KMn2O(HPO4)(PO4) (No. 11)
functional: r²SCAN+U
Curie temperature: 65 K
mean field temperature: 159 K
Curie Weiss temperature: 156 K
magnon bandwidth: 35 meV
spin wave stiffness: 26 meV Å²
exchange stiffness: 0.45 pJ/m